Computed values

When the ScYN2(110) surface in P4/mmm, No. 123 (4.7 Å thick) is calculated with PBEsol, the mean nearest-neighbour (NN) spacing is 2.174 Å, the vertical distance between the film's topmost and bottommost nuclei is 2.430 Å and the shortest interatomic distance is 2.037 Å.
When the rock-salt CdO(110) surface (5.0 Å thick) is calculated with r2SCAN, the mean nearest-neighbour (NN) spacing is 2.311 Å, the vertical distance between the film's topmost and bottommost nuclei is 3.212 Å and the shortest interatomic distance is 2.304 Å.
When the CrB-type SrSi(100) surface (7.2 Å thick) is calculated with PBE, the mean nearest-neighbour (NN) spacing is 2.858 Å, the vertical distance between the film's topmost and bottommost nuclei is 4.818 Å and the shortest interatomic distance is 2.416 Å.
We ran PBE on the B1 YN(110) surface (5.2 Å thick) and found that its mean nearest-neighbour (NN) spacing is 2.374 Å, its vertical distance between the film's topmost and bottommost nuclei is 3.287 Å and its shortest interatomic distance is 2.359 Å.
We ran PBE on the AlCu2N2I(100) surface in I-4m2, No. 119 (7.6 Å thick) and found that its mean nearest-neighbour (NN) spacing is 2.023 Å, its vertical distance between the film's topmost and bottommost nuclei is 11.52 Å and its shortest interatomic distance is 1.811 Å.
We ran PBEsol on the rock-salt CrN(110) surface (4.3 Å thick) (remark: not the ground state) and found that its mean nearest-neighbour (NN) spacing is 1.981 Å, its vertical distance between the film's topmost and bottommost nuclei is 2.844 Å and its shortest interatomic distance is 1.944 Å.
When the VTiSi4(110) surface in F222, No. 22 (8.1 Å thick) is calculated with PBEsol, the mean nearest-neighbour (NN) spacing is 2.460 Å, the vertical distance between the film's topmost and bottommost nuclei is 7.054 Å and the shortest interatomic distance is 2.405 Å.
When the (100) surface of In2GaPAs2 in Imm2 (8.4 Å film) is calculated with PBE, the mean nearest-neighbour (NN) spacing is 2.480 Å, the vertical distance between the film's topmost and bottommost nuclei is 6.955 Å and the shortest interatomic distance is 2.368 Å.